crystal & space group & system & theory & remark & result \\
\hline
gallium nitride (GaN) & P6$_{3}$mc & cleavage fracture on a (10-10) plane decorated with In_Ga substitutional defects, wurtzite structure, 1.51 In per nm² or 1 per 4 primitive cells of the plane, neutral cell, cut between atomic planes 1.84 Å apart, with Ga and N outermost on both sides & r²SCAN & not checked against measurements & change in relaxed work of separation per In atom (bulk-to-surface segregation energy, negative if embrittling) -0.23 eV; relative change in relaxed W$_{sep}$ vs. the pure crystal -1.5 %; relaxed W$_{sep}$ (total for the two surfaces) 3.66 J/m^2 \\
amorphous In-Ga-Zn-O (In:Ga:Zn = 5:1:6) & - & O atom (bonded to 1 In and 3 Zn; 2.73 Å from the defect) at an O vacancy (charge +2; the missing O was bonded to 4 Zn; nearest metals Zn at 2.5 Å, Zn at 2.6 Å, Zn at 2.6 Å, Zn at 2.9 Å and Zn at 3.0 Å) & LAK on r2SCAN geometries & such values missed their lab check; a learned potential made the glass; the sign means little, as η is near 1 & oxygen-17 quadrupolar coupling C_Q -2.51 MHz \\